Calculations on Dy6H8S5 (space group R-3m, no. 166) with r2SCAN+rVV10 with independent particles and HSE06's gap yield a spread of the onset of absorption between polarisations of 0.69 eV, an electronic permittivity by independent particles of 6.83, a limiting solar efficiency of a film 500 nm thick of 18.3 % and an absorption coefficient at 589 nm of 0.53 per μm.

With r2SCAN with independent particles and HSE06's gap, we obtain for CoOs2As6 (space group P-1) (gap: HSE06, wavelength: 248, thickness: 500) a spread of the onset of absorption between polarisations of 0.14 eV, an absorption coefficient at 248 nm of 165.49 per μm, a limiting solar efficiency of a film 500 nm thick of 24.5 % and an electronic permittivity by independent particles of 18.38.

Calculations on BiCrMoO6 (space group Pna21, no. 33) (gap: own, wavelength: 589, thickness: 500) with r2SCAN+U with independent particles and r2SCAN+U's gap yield a spread of the onset of absorption between polarisations of 0.01 eV, an absorption coefficient at 589 nm of 14.23 per μm, a limiting solar efficiency of a film 500 nm thick of 21.2 % and an electronic permittivity by independent particles of 7.67.